At the r2SCAN+rVV10 level, monoclinic Sr$_6$As$_3$P [P2$_1$/c] shows an electron effective mass of 0.21 m_e.

At the r2SCAN meta-GGA level, BaTa(PO4)2 [C2/m] shows an electron effective mass of 4.90 m_e.

According to r2SCAN+rVV10, triclinic Au$_2$PtF$_8$ [P-1] has an electron effective mass of 2.40 m_e.

According to r2SCAN+rVV10, Cs6HgCl8 [R-3] has an electron effective mass of 4.10 m_e.